bare (100)-oriented silicon surface with asymmetric dimers in a primitive (2×2) pattern, surface Si atom (bonded to 3 Si, and to N of the adsorbate; 0.3 Å below the adsorbate-free surface's top heavy atom) beside reacted SiH(NMe2)3 (split into C4H13N2Si (on Si) and C2H6N (on Si)), 0.85 nm⁻² coverage by HSE06 ΔSCF on r2SCAN+rVV10 geometries (remark: its lab check passed, but had no case like this; other products may be lower) → BE(Si 2p3/2) relative to E_vac of the surface prior to adsorption (single-line experimental calibration) 104.84 eV, ΔBE(Si 2p3/2) vs. the substrate peak 0.55 eV
chlorine-terminated (101) surface of α-cristobalite SiO₂ with 4.9 Cl atoms/nm², surface Si atom (bonded to 3 O, and to O of the adsorbate; 2.4 Å below the adsorbate-free surface's top heavy atom) beside reacted atomic O (turned into ClO (with Cl from the slab, on Si)), 0.61 nm⁻² coverage by r2SCAN ΔSCF on r2SCAN+rVV10 geometries (remark: its lab check passed, but had no case like this; other products may be lower) → BE(Si 2p3/2) relative to E_vac of the surface prior to adsorption (single-line experimental calibration) 109.09 eV, ΔBE(Si 2p3/2) vs. the substrate peak 0.06 eV, initial-state term of ΔE_B(Si 2p3/2) relative to the substrate line 0.00 eV, relaxation contribution to the Si 2p3/2 chemical shift with respect to the substrate peak 0.06 eV
clean CoSi₂(111) surface with Si–Co–Si trilayer termination, surface Si atom (bonded to 3 Co and Si, and to Cl and Ti of the adsorbate; level with the adsorbate-free surface's top heavy atom) beside reacted TiCl4 (split into Cl3Ti (on Co and Si) and Cl (on Co and Si)), 0.91 nm⁻² coverage by PBEsol ΔSCF on r2SCAN+rVV10 geometries (remark: its lab check passed, but had no case like this; other products may be lower) → silicon 2p3/2 electron binding energy below the Fermi level after calibration against a single experimental peak 99.76 eV, ΔBE(Si 2p3/2) vs. the substrate peak 0.19 eV
bare (0001) face of beta-Si₃N₄, surface Si atom (bonded to 3 N, and to Cl of the adsorbate; 0.3 Å below the adsorbate-free surface's top heavy atom; one of 3 alike) beside the adsorbed product of the step HfCl4 → HfCl3* + Cl*, 0.67 nm⁻² coverage by r2SCAN ΔSCF on r2SCAN+rVV10 geometries (remark: its lab check passed, but had no case like this; the surface is metastable, as it has a lower form; the product may have lower forms) → BE(Si 2p3/2) relative to E_vac of the surface prior to adsorption (single-line experimental calibration) 108.08 eV, ΔBE(Si 2p3/2) vs. the substrate peak 1.27 eV, initial-state term of ΔE_B(Si 2p3/2) relative to the substrate line 1.35 eV, relaxation contribution to the Si 2p3/2 chemical shift with respect to the substrate peak -0.08 eV
clean NiSi(010) slab (Miller indices referred to the Pnma cell with b shortest), surface Si atom (bonded to 4 Ni and Si, and to C of the adsorbate; 0.2 Å above the adsorbate-free surface's top heavy atom; one of 2 alike) beside intact adsorbed NiCp2, 0.89 nm⁻² coverage by r2SCAN ΔSCF on r2SCAN+rVV10 geometries (remark: its lab check passed, but had no case like this; the thin slab distorts; the surface is metastable, as it has a lower form; partly dissociated, with a bond stretched by over 18%) → silicon 2p3/2 electron binding energy below the Fermi level after calibration against a single experimental peak 99.24 eV, ΔBE(Si 2p3/2) vs. the substrate peak -0.33 eV, initial-state term of ΔE_B(Si 2p3/2) relative to the substrate line -0.40 eV, relaxation contribution to the Si 2p3/2 chemical shift with respect to the substrate peak 0.07 eV